First-principles data

a bilayer of α-In2Se3-type Al2Se3 (fourfold side down) sliding from AbBcA BaAcB to AbBcA CbBaC stacking (sites labeled bottom to top, uppercase for anions and lowercase for cations) was studied in rev-vdW-DF2 (remark: not checked against measurements), where its in-plane lattice parameter a constrained to the monolayer value equals 3.765 angstrom. Within LAK on r²SCAN geometries, an O atom (bonded to 3 In and 1 Ga at 1.86 to 2.54 Å) in amorphous oxide with a metal composition of In:Ga:Zn = 3:1:1 (non-defective cell, melt-quench realization 8) (remark: such values missed their lab check; a learned potential made the glass) is found to have an electric quadrupole coupling constant C_Q of the O-17 nucleus of 3.52 MHz. Within r2SCAN, a pair made of an Al dopant on a La site and a F dopant on an O site in hexagonal La2O3 (#164) (charge +1, at a 6-fold site of O, Cs symmetry, atom: the defect's F, with 5 La and 6 O as neighbours) is found to have a largest eigenvalue of the on-site force-constant matrix (all other atoms held fixed) of 4.84 eV/Å², an intermediate principal value of the onsite force-constant tensor Φ_ii (all other atoms clamped) of 2.77 eV/Å² and an on-site force constant along the softest direction (all other atoms fixed) of 2.68 eV/Å². Within TASK on r²SCAN geometries, Te-doped GaP (F-43m, 3.9×10²⁰ cm⁻³, 1.56% of P sites substituted) (periodic dopants in charge state q = 0, undoped lattice parameters from r2SCAN, w/o SOC) (remark: the same calculation in HSE06 missed its lab check; the sampled k-points may miss some valleys) is found to have a Fermi energy referenced to the VBM of 2.479 eV, a conduction-electron optical mass m_opt of 0.358 m₀ and an unscreened Drude plasma energy of 1.22 eV. diamond(100)-(2×1) with each dimer atom capped by one H, plus 3.0 nm⁻² adsorbed HCl (simulation cell with a 1.01 nm² cross-section parallel to the surface) was studied in HSE06//r²SCAN+rVV10 (remark: a rebuilt layer, which a real surface needn't reach; r2SCAN+rVV10 missed its lab check on level shifts), where its modification-induced vacuum level shift, measured against the potential deep inside the slab equals 0.74 eV. Within HSE06-D3//r²SCAN+rVV10, WCl5 adsorbed on bare rutile TiO2(110) (coverage 0.87 per nm², intact) (remark: not checked against measurements; the program warned about an electronic state; the gap nearly closes, so it's sensitive to the cell and method; depends on the slab's thickness; at best metastable, as a reacted form is lower in r2SCAN+rVV10) is found to have an E_ad (negative values indicate attraction to the surface) of -1.27 eV. Within r²SCAN+rVV10, the reaction O-AlEt(OH)* + H2O → O-Al(OH)2* + C2H6 (co-reactant's ligand exchange; following O-H* + AlEt3 → O-AlEt2* + C2H6 and then O-AlEt2* + H2O → O-AlEt(OH)* + C2H6; the grafted Al is bonded to one O and one OH of the surface) on α-cristobalite SiO2(101) with a single-silanol density of 4.9 nm⁻² (calculated in a cell of 1.63 square nanometers) (remark: not checked against measurements) is found to have an E(separated products) − E(separated reactants) of -1.58 eV, a reaction energy ΔE from non-interacting reactants to adsorbed products, desorption not included of -1.85 eV and a desorption energy E_des of the gaseous product of 0.28 eV. gaseous Co(OAc)2 (name: bis(acetato)cobalt) was studied in binary-encounter-Bethe (BEB) theory on Hartree-Fock orbitals with an ωB97M-V threshold (remark: not checked against measurements; its ionization threshold is unsure; Hartree-Fock's electronic state differs from DFT's, so it's rougher), where its total ionization cross section at an incident electron energy of 10 eV equals 0.00551 Å², its total ionization cross section at an incident electron energy of 12 eV equals 0.0496 Å², its total ionization cross section at an incident electron energy of 15 eV equals 0.702 Å² and its total ionization cross section at an incident electron energy of 20 eV equals 3.26 Å². Within transition-state theory on RPBE//r²SCAN+rVV10, the reaction As(CH3)3(g) → As(CH3)2* + CH3* (dissociative adsorption; As(CH3)2 goes to the As atom and CH3 to the Al atom) at two bonded surface atoms (bare Al and bare As) on clean AlAs(110) (1.36 nm² cell) (remark: r2SCAN+rVV10 missed its lab check on barriers) is found to have a log10 of the reaction rate per free site (s⁻¹) from the gas phase at 1 Torr and 400 °C of -10.9, a log10 of the reaction rate per free site (s⁻¹) from the gas phase at 1 Torr and 550 °C of -8.6, a log10 of the reaction rate per free site (s⁻¹) from the gas phase at 1 Torr and 700 °C of -7.0, a log10 k for the surface reaction of the adsorbed reactant (k in s⁻¹, 400 °C) of -1.2, a log10 k for the surface reaction of the adsorbed reactant (k in s⁻¹, 550 °C) of 1.4 and a log10 k for the surface reaction of the adsorbed reactant (k in s⁻¹, 700 °C) of 3.3. Within PBEsol ΔSCF on r²SCAN geometries, a pair made of a Cl dopant on an O site and a Ga dopant on an Al site in α-Al2O3 (charge -1, atom: Ga with 3 O at 2.04 to 2.16 Å and 1 Cl at 2.55 Å, part of the defect) (remark: such values missed their lab check, which had only other elements) is found to have a Ga 2p binding energy minus that of gallium substituting for aluminum in charge state 0 of -2.31 eV. A Hf atom (bonded to 4 N, and to 2 O of the surface) of intact adsorbed Hf(NEtMe)4 on Mo(110) with one threefold-site O atom per two top-layer Mo atoms (2×1 periodicity) (coverage 0.55 × 10¹⁴ cm⁻²) was studied in r²SCAN ΔSCF on r²SCAN+rVV10 geometries (remark: its lab check passed, but had no case like this; its calibration, in a metal, may not carry over; at best metastable, as a reacted form is lower; less sure for a transition metal in a compound), where its binding energy of the Hf 4f7/2 photoemission line (zero at the Fermi level, calibrated using one measured line) equals 15.66 eV. Within r²SCAN+rVV10//rev-vdW-DF2, N2 on PF3-precovered Rh(111) (3.0 PF3/nm²) (1.01 nm² of surface per periodic cell) (remark: the same calculation in rev-vdW-DF2 missed its lab check on clean surfaces; the slab's lower magnetic state isn't used) is found to have an adsorption energy, with more negative values meaning stronger binding of -0.78 eV and a coverage-induced change in adsorption energy from the clean surface (positive if weaker) of -0.02 eV.